Within HSE06, Hf₃Al₄C₆ (space group No. 166) is found to have a calculated electronic band gap of 0.0 eV. Within HSE06+D3, CsSmCdTe₃ (space group No. 63) (remark: 4f levels left out) is found to have a calculated minimum direct band gap of 2.12 eV and a calculated band gap with SOC of 1.76 eV. Within HSE06, Y₃InN₂ (space group No. 194) is found to have a heat of formation of -1.4 eV/atom. 4H-NbSe₂ was studied in r2SCAN+rVV10, where its interlayer slip barrier per unit area equals 1.62 meV/Å² and its sliding energy barrier (higher value if there are two interlayer gaps) equals 1.91 meV/Å².